At the r²SCAN level, AuNb3B4 (Pmmm, no. 47) shows a volume of 11.4 Å3/atom.

According to r2SCAN, for the best-conducting or the mean polarisation, β-Ta2N has an energy ħω_pl of the lowest plasma resonance (highest-conductivity or mean polarisation) of 21.27 eV.

According to PBEsol, Mg2IrPt (Fm-3m) has a ρ(300 K) of 3.1 micro-ohm cm.

According to r2SCAN+U+rVV10, CrRbO2 (R-3m, no. 166) has a formation enthalpy of -2.04 eV per atom.

According to r2SCAN, for the best-conducting or the mean polarisation, Sc2Dy3S6 (C2/m, no. 12) has an energy ħω_pl of the lowest plasma resonance (highest-conductivity or mean polarisation) of 2.14 eV.

According to r2SCAN+rVV10, Bi7Ni2I4 (C2/m) has a net magnetic moment μ of 0.00 Bohr magnetons per atom.

According to r²SCAN, ThMgAc2O6 (P21/c, no. 14) has an ε_∞ of 4.11, a lowest optical phonon frequency at Γ of 58 cm^-1, a max. Gamma-point phonon frequency (incl. LO/TO splitting) of 610 cm^-1 and an average frequency of the IR-active modes of 152 cm^-1.

At the r²SCAN level, MoZnCa2N4 (I-4, no. 82) shows a calculated Kane parameter E_p for the transition across the lowest direct bandgap of 1.58 eV.

At the DD-r2SCANH with spin-orbit coupling level, MgBaHF3 (Cmc21, no. 36) shows an E_g^dir − E_g (DD-r2SCANH) of 0.08 eV.

At the r2SCAN+rVV10 level, ZnRbSb (P63/mmc, no. 194) shows a formation enthalpy of -0.49 eV per atom.

At the r2SCAN+rVV10 level, Ba3SbI3 (Pm-3m, no. 221) shows a hole effective mass in the heaviest direction of 0.42 mₑ, a separation ΔE between the top valence band and the next lower band at the hole band edge of 0.00 eV, a smallest vertical gap to the next band up among states near the conduction band edge of 0.00 eV, a minimum energy spacing between the highest and second-highest valence bands near the band edge of 0.00 eV, a maximum electron or hole effective mass over all directions of 0.45 mₑ and a heavier of the conduction- and valence-band DOS masses of 1.09 mₑ.

According to HSE06, Be2SbN3 (Cmc21, no. 36) has a formation enthalpy of -0.41 eV per atom.

According to HSE06, ScSiTe3 (R-3, no. 148) has a calculated VBM–CBM gap of 1.34 eV.

At the r2SCAN+rVV10 level, InTlI2 (R-3m, no. 166) shows a volume of 41.6 Å3/atom.

At the r2SCAN+rVV10 level, SrAgO2 (P4/mmm) shows a formation enthalpy of -1.72 eV per atom.

At the r2SCAN+rVV10, from the optical spectrum level, SrAu2 (P6/mmm) shows an intraband plasma frequency of 5.30 eV.

At the HSE06 level, SnRb2S2 (Pm, no. 6) shows a calculated VBM–CBM gap of 2.29 eV.

At the r2SCAN+rVV10 level, BiSn2Na3 (P4/mmm, no. 123) shows a ρ_calc of 5.44 g/cm³, a decomposition energy (negative if stable) of 71 meV/atom, a cohesive energy E_c of 2.41 eV per atom and a density of states at the Fermi level of 0.39 per eV per atom.

According to r2SCAN+rVV10, NO3Cl (P21, no. 4) has a ρ_calc of 2.04 g/cm³, a decomposition energy (negative if stable) of 67 meV/atom and a cohesive energy E_c of 3.03 eV per atom.

At the r2SCAN, of the electrons alone, at long wavelengths level, RbTlTi2O5 (Cm) shows an index of refraction of 2.050 and a refractive index anisotropy (Δn) of 0.115.

According to r²SCAN, IrSrLiH6 (F-43m, no. 216) has a ρ_calc of 4.97 g/cm³, a decomposition energy (negative if stable) of -5 meV/atom and a cohesive energy E_c of 3.35 eV per atom.

According to r²SCAN, Ti2Nb2CuGe (F222) has a calculated VBM–CBM gap of 0.00 eV.

At the r²SCAN level, Hg2Pb2AgO6 (C2/m, no. 12) shows a volume of 18.5 Å3/atom.

At the r2SCAN+D4 level, ZrSeS (P3m1, no. 156) shows a formation enthalpy of -1.69 eV per atom.